At the r²SCAN level, a Ga atom (bonded to 4 O; 3.37 Å from the defect) at interstitial H (charge -1; as a hydroxyl; nearest metals Zn at 2.2 Å, Zn at 2.4 Å, Zn at 2.4 Å, Ga at 2.6 Å and In at 2.9 Å) in amorphous In-Ga-Zn oxide (In:Ga:Zn = 1:1:4) (remark: such values missed their lab check; a learned potential made the glass; it may ionize in a larger cell; metals trap two of the electrons, and in HSE06 such forms are almost never as stable as charge +1) shows a gallium-71 quadrupolar coupling C_Q of 15.2 MHz and an electric field gradient asymmetry parameter of 0.24. According to r2SCAN+rVV10, the Cu monomer on W(110) with a quarter of the first-layer atoms replaced by Bi (remark: the adatom is metastable, as it's lower once it enters or rearranges the surface; probably depends on the cell's size; the added element's arrangement is assumed) has an energy change on exchange with a surface atom of -1.185 eV. According to r²SCAN, low-density amorphous InGaZnO4 (5.24 g/cm³) with one O atom replaced by Cl (where the host O had one 1.82 Å bond to Ga and two bonds to In of 2.15 and 2.19 Å) (remark: a learned potential made the glass; not checked against measurements; one site in one model; in a larger cell the conduction band may take its electrons; includes a lasting rearrangement of the glass) has a (+1/-1) transition level below the conduction band of -0.61 eV. At the transition-state theory on HSE06-D3(BJ)//r2SCAN+rVV10 level, the reaction Si-H* + Mo(C6H6)2 → Si-Mo(C6H6)(C6H6·H)* on Si(100) (2×1) reconstructed surface with every dimer atom capped by one H (in-plane cell area 1.18 nm², pressure of the gas 10 Pa) (remark: r2SCAN+rVV10 missed its lab check on sticking probabilities; a lower path may exist; with estimated vibrations) shows a log10 of the rate constant from the adsorbed state in s⁻¹ at 250 °C of -7.2. According to LC-ωPBE-D3(BJ)/SMD//B3LYP-D4, the aqueous cleavage of the Si-H bond of Si(OH)-H on an edge of a ten-atom cage cut from silicon and capped with H, as on a (100) face (a cluster model of silicon) by F⁻ (3 additional explicit water molecules, 1 M etchant, associative mechanism) (remark: this method missed its lab check) has a Gibbs free energy of the reactant complex relative to the separated reactants at 25 °C of 20.4 kJ mol⁻¹, a free energy of the adduct intermediate relative to the isolated reactants at 25 °C of 44.9 kJ mol⁻¹, a Gibbs energy ΔG of the second TS (silicon–hydrogen bond cleavage and 2 hydrogen transfers) relative to the separate reactants at 25 °C of 92.8 kJ mol⁻¹ and a Gibbs free energy change from the separated reactants to the product complex at 25 °C of -32.9 kJ mol⁻¹. According to r2SCAN ΔSCF on r2SCAN+rVV10 geometries, an Al atom (in AlCl; bonded to Cl, and to 2 O and Si of the surface) of reacted AlCl (turned into AlClHO (with OH from the slab, on O and Si)) on α-cristobalite SiO2(101) with 4.9 single silanols per nm² (coverage 0.61 per nm²) (remark: its lab check passed, but had no case like this; its calibration, in a metal, may not carry over; other products may be lower) has an Al 2p3/2 BE (vs. E_vac of the adsorbate-free surface, one-point calibration to experiment) of 80.15 eV. According to r²SCAN, a pair made of an interstitial hydrogen atom and fluorine replacing oxygen in sinoite (Si2N2O) (charge -2, C1 symmetry, local vibrational mode: the only one, mainly a stretch of Si-H) (remark: the structure may be metastable in r2SCAN) has a kinetic energy distribution (KED) fraction for the H atom in the defect of 0.97 and a fraction of the mode's kinetic energy on a Si atom 1.56 Å from the defect's H atom of 0.02. At the r2SCAN+rVV10 level, the reaction SiMe3Cl → SiC3H9* + Cl* (SiMe3Cl = chlorotrimethylsilane) on clean molybdenum (110) surface (supercell area of 1.12 nm²) (remark: this method missed its lab check on barriers) shows a barrier height measured from the adsorbed state of 0.38 eV and a transition-state energy referenced to the reactants at infinite separation of -0.42 eV.